DFT results

ZnY2ScN in No. 123 was studied in TM, where its volume equals 19.9 Å³ per atom.